Computed values

Task: estimate the vdW-DF-C09 result for CoAl3 (P4/mmm).
Answer: density of states within about 0.2 eV of the Fermi level 0.452 states/eV per atom and mean Fermi velocity 5.750 10⁵ m/s

Q: What does r²SCAN give for ZrNbN (P3m1)?
A: The density of states within about 0.2 eV of the Fermi level is 0.256 states/eV per atom, the mean Fermi velocity is 4.134 10⁵ m/s, the shear modulus (Hill average) is 107.3 GPa, the Young's modulus (Hill average) is 275.5 GPa, the elastic constant C11 is 380.9 GPa and the elastic constant C12 is 133.1 GPa.

Task: estimate the LAK result for AuIn2 (Fm-3m) (at 1 GPa).
Answer: density of states within about 0.2 eV of the Fermi level 0.290 states/eV per atom and mean Fermi velocity 12.93 10⁵ m/s

Q: What does GGA-PBE give for rock-salt ScAs (Fm-3m) (at 8 GPa)?
A: The density of states within about 0.2 eV of the Fermi level is 0.136 states/eV per atom, the Drude plasma energy (mean over directions) is 3.256 eV and the resistivity times mean free path, ρλ (mean over directions) is 35.56 10⁻¹⁶ Ω m².